First-principles data

We ran B2GP-PLYP-D3(BJ)//ωB97X-D3(BJ) on the gas-phase dissociative electron attachment e⁻ + TiCp(OMe)2 → Ti(OMe)2⁻ + Cp (remark: not checked against measurements; spin-contaminated) and found that its thermochemical threshold energy at 0 K is 3.70 eV.
We ran DFT (PBEsol) on Pca2₁ HfO$_{2}$ with 12.5% La on cation sites, compensated by vacancies on 3.12% of O sites (fully relaxed, single Hf$_{28}$La$_{4}$O$_{62}$ SQS) (remark: not checked against measurements) and found that its lattice constant a is 5.261 Å, its lattice constant b is 5.091 Å and its lattice constant c is 5.142 Å.
We ran optB88-vdW//rev-vdW-DF2 on I atom transfer from adsorbed SiClI$_{2}$ to the Si-terminated NbSi$_{2}$(10$\bar{1}$2) surface, leaving SiClI* (remark: not checked against measurements) and found that its reaction energy (each species adsorbed separately) is -0.43 eV.
When Al substituting for Hf paired with an O vacancy at the 180° domain wall on (010) in polar orthorhombic (Pca2₁) Hf$_{0.5}$Zr$_{0.5}$O$_{2}$ (one defect pair of net charge +1 per 53 Å² of wall, located at (0, 0, 0) and (-0.25, -0.25, -0.25) of the non-polar parent cell, 3-coordinate oxygen site, cation species alternating plane by plane along c, tetragonal pattern conserved, polar layers in registry, oxygen remaining in its tetrahedral cation cage during wall motion) is calculated with LDA on r2SCAN+rVV10 geometries (remark: not checked against measurements), the barrier for the same area of wall without the defect is 0.080 eV.